{"formula": "thermally activated (plasma-free) ALD of MoSi₂ on tetragonal MoSi₂(112) with Si termination, half-cycles in the order MoO₂Cl₂, Si₃H₈", "case": "doses: 10 Pa for 2 s then 100 Pa for 10 s, with 5 s purges", "xc": "a mean-field microkinetic model on r2SCAN+rVV10//rev-vdW-DF2 (worse than guessing on published processes)", "remark": "this model missed its lab check; some by-products' volatility is assumed; saturation is unsure, as dense layers rebuild the surface; no growth of MoSi2, with solid SiO2 favoured; that may be false, as this functional puts deposition too far uphill; not yet steady", "net Mo loading per cycle at T = 100 °C [atoms/nm²]": 0.016, "net Si loading per cycle at T = 100 °C [atoms/nm²]": 0.033}